MnAs [No. 62], (001) face, 8.9 Å thin film by PBEsol (remark: doubtful) => density of states within about 0.2 eV of the Fermi energy 0.695 states/eV per atom
Co5Fe2 [No. 12] by LDA => density of states within about 0.2 eV of the Fermi energy 1.019 states/eV per atom, spin polarisation of the electronic states near the Fermi level -57.25 %, largest local spin magnetic moment μ_spin 2.537 μ_B
Sn2CuAu [No. 164], (10-10) face, 11.2 Å thin film by rev-vdW-DF2 => density of states within about 0.2 eV of the Fermi energy 0.465 states/eV per atom
ordered Hf0.5Zr0.5N [No. 59], (100) face, 7.9 Å thin film by PBE => density of states within about 0.2 eV of the Fermi energy 0.521 states/eV per atom
W3Mo2Si10 [Fmmm], (010) surface, 7.8 Å film by PBEsol (remark: doubtful) => density of states within about 0.2 eV of the Fermi energy 0.591 states/eV per atom
ordered Ta0.5Nb0.5C [No. 166], (11-20) face, 4.7 Å thin film by r2SCAN => density of states within about 0.2 eV of the Fermi energy 0.536 states/eV per atom
In3Ag2 [No. 164], (0001) face, 17.5 Å thin film by r²SCAN+D4 (remark: doubtful) => density of states within about 0.2 eV of the Fermi energy 0.307 states/eV per atom
Sn2CuPt [No. 58], (010) face, 14.1 Å thin film by PBEsol => density of states within about 0.2 eV of the Fermi energy 0.505 states/eV per atom
Fe3PtPd2 [P4/mmm] by PBE => density of states within about 0.2 eV of the Fermi energy 0.667 states/eV per atom, spin polarisation of the electronic states near the Fermi level -54.89 %, arithmetic mean of the Voigt and Reuss shear moduli 82.39 GPa, modulus of elasticity (Hill average) 214.2 GPa, C11 332.3 GPa, C12 68.13 GPa
TiIrSi2 [P21/m], (010) surface, 4.0 Å film by PBE => density of states within about 0.2 eV of the Fermi energy 0.564 states/eV per atom
Cd2SSe [R-3m] by PBEsol (remark: doubtful) => density of states within about 0.2 eV of the Fermi energy 0.123 states/eV per atom
Nb3TaAsP3 [No. 8], (010) face, 5.0 Å thin film by r2SCAN => density of states within about 0.2 eV of the Fermi energy 0.713 states/eV per atom